Simulation summary

crystal  space group  system  method  remark  result
V₃Ir₅  Amm2  Rh_Ir center (site 2 of 3), 1 in 20  GGA-PBEsol  -  density of states within about 0.4 eV of the Fermi level 0.850 states/eV per atom
Ti8SiC3  R-3m  Zr substituting for Ti (3-fold site), 1 in 16  r²SCAN+SOC  -  density of states within about 0.4 eV of the Fermi level 0.640 states/eV per atom
Mg₂ZnGa₉  P4/mmm  neutral V_Mg center, 24-atom cell  HSE06 hybrid DFT  -  density of states within about 0.4 eV of the Fermi level 0.315 states/eV per atom
AuAg8In3  P3m1  neutral In-on-Ag antisite (site 3 of 8), 48-atom cell  GGA-PBEsol  doubtful  density of states within about 0.4 eV of the Fermi level 0.249 states/eV per atom
CaZn₁₁  I4₁/amd  -  r²SCAN+D3(BJ)  -  density of states within about 0.4 eV of the Fermi level 0.182 states/eV per atom
TiRu₅Si₄  P4/mmm  -  optPBE-vdW  -  density of states within about 0.4 eV of the Fermi level 0.275 states/eV per atom
Y₃Cu₂Ga₉  C2/m  Al_Ga center (6-fold site), 1 in 18  DFT-LDA  doubtful: the cells may differ in a second way, such as a distortion that only some of them made, so their differences needn't come from the stated change  density of states within about 0.4 eV of the Fermi level 0.330 states/eV per atom
Ba₂WAlO₆  Fm-3m  Zn_Al center, 1 in 4  HSE06 hybrid DFT  doubtful: the run may have ended in a false, metastable or unconverged electronic or spin state  density of states within about 0.4 eV of the Fermi level 0.209 states/eV per atom
FeCu₂Al₄  I4/mmm  Si_Al center, 1 in 20  rev-vdW-DF2  -  density of states within about 0.4 eV of the Fermi level 0.451 states/eV per atom
Ti₅ZnAl₂  C2/m  Sn_Al center, 1 in 8  r2SCAN meta-GGA  -  density of states within about 0.4 eV of the Fermi level 0.954 states/eV per atom
RhPt₂CuNi₄  I4/mmm  -  LDA+SOC  -  density of states within about 0.4 eV of the Fermi level 1.673 states/eV per atom; largest spin moment on one atom 0.061 μB; largest orbital moment on one atom, in size 0.007 μB
MnGaGe  P4/nmm  Zr_Mn center, 25% Zr  HSE06 hybrid DFT  -  density of states within about 0.4 eV of the Fermi level 0.283 states/eV per atom; spin polarisation near the Fermi level 23.92 %; net spin moment of the cell 10.93 μB; largest spin moment on one atom 4.210 μB
SnGe₄  I4₁/a  Ga_Sn center, 1 in 6  OFR2  -  density of states within about 0.4 eV of the Fermi level 0.149 states/eV per atom
CrTiVSe₄  P1  neutral Vac_Se center (next to 1 Cr, 2 Ti and 1 V), 35-atom cell  r2SCAN meta-GGA  -  density of states within about 0.4 eV of the Fermi level 0.429 states/eV per atom; spin polarisation near the Fermi level 73.82 %; net spin moment of the cell 36.99 μB; largest spin moment on one atom 3.551 μB
Y2Pd6P3  P31m  neutral P interstitial, 33-atom cell  SCAN  -  density of states within about 0.4 eV of the Fermi level 0.389 states/eV per atom
Co₃PdNi₄  Pm  Al_Co center (next to 6 Co, 5 Ni and 1 Pd), 1 in 12  HSE06 hybrid DFT  doubtful: the cells may be in different spin or electronic states, so their differences needn't come from the stated change  density of states within about 0.4 eV of the Fermi level 0.267 states/eV per atom; spin polarisation near the Fermi level -15.53 %; net spin moment of the cell 35.02 μB; largest spin moment on one atom 2.156 μB